Simulation summary

r2SCAN+rVV10 predicts that an MFM capacitor at V = 0 (film: Pca21 Hf₀.₅Zr₀.₅O₂ (001), both electrodes: Pt (110)) (8 cation planes thick, ordered alloy, fcc Pt strained to fit the film, abrupt single-domain model, polarization counted from cubic fluorite, at the interface that the polarization points away from) (remark: not checked against measurements; the electrode is strained by up to 5.7%; an electrode reconstructed) has an areal density of contacts from the film's Zr to the electrode's Pt of 7.6 per nm², a shortest length of contacts from the film's Zr to the electrode's Pt of 2.96 Å and a mean length of contacts from the film's Zr to the electrode's Pt of 3.34 Å.